First-principles data

Task: estimate the GGA-PBEsol result for ordered Si0.125Ge0.875 in P-4m2 (pressurized to 2 GPa).
Answer: lowest zone-center optical phonon frequency (negative if imaginary) 63.80 1/cm

Task: estimate the MACE-MPA-0 (machine-learned potential) result for ordered Mg0.8Zn0.2O in I4/m.
Answer: lowest zone-center optical phonon frequency (negative if imaginary) 179.3 1/cm

Q: What does r²SCAN+D3(BJ)-ATM give for TiSi3C4 in Pmm2 (ε_biax = +1% in the (001) plane)?
A: The lowest zone-center optical phonon frequency (negative if imaginary) is 209.4 1/cm, the mean high-frequency relative permittivity is 9.192 and the long-wavelength refractive index n∞ averaged over polarisation directions is 3.032.

Q: What does PET-OMat-S (machine-learned potential) give for ordered Ta1.5Nb0.5W3Ni in Immm?
A: The lowest zone-center optical phonon frequency (negative if imaginary) is 97.70 1/cm.

Task: estimate the PET-OMat-S (machine-learned potential) result for the zinc aluminum sulfide Zn5Al2S8 in I-4m2.
Answer: lowest zone-center optical phonon frequency (negative if imaginary) 64.60 1/cm, average lattice thermal conductivity at 300 K 8.837 W/mK, lattice thermal conductivity κ⊥ (normal to c) at 300 K 8.496 W/mK, lattice thermal conductivity in the c direction at 300 K 9.519 W/mK and mean κ_lat of the monoisotopic crystal at T = 300 K 9.151 W/mK

Task: estimate the r²SCAN result for the hafnium boride Hf3B4 in Immm.
Answer: lowest zone-center optical phonon frequency (negative if imaginary) 148.8 1/cm

Q: What does HSE give for the scandium germanide ScGe2 in Cmcm (ε_biax = +1% in the (001) plane)?
A: The lowest zone-center optical phonon frequency (negative if imaginary) is 83.79 1/cm.

Q: What does GGA-PBEsol give for Pb6S3Se2Te in P3m1?
A: The lowest zone-center optical phonon frequency (negative if imaginary) is 18.82 1/cm.

Q: What does r²SCAN give for AgPF4 in P4/mmm?
A: The lowest zone-center optical phonon frequency (negative if imaginary) is -475.2 1/cm, the mean high-frequency relative permittivity is 3.994 and the long-wavelength refractive index n∞ averaged over polarisation directions is 1.998.

Task: estimate the vdW-DF result for CrIr3 intermetallic in Pm-3m (+3% strain applied along the [111] axis).
Answer: lowest zone-center optical phonon frequency (negative if imaginary) 86.82 1/cm

Task: estimate the r²SCAN result for the potassium thallium chloride K2TlCl3 in Immm (ε_biax = +0.5% in the (100) plane).
Answer: lowest zone-center optical phonon frequency (negative if imaginary) 45.56 1/cm

Task: estimate the PET-OMat-S (machine-learned potential) result for YCu4Ag intermetallic in F-43m.
Answer: lowest zone-center optical phonon frequency (negative if imaginary) 104.3 1/cm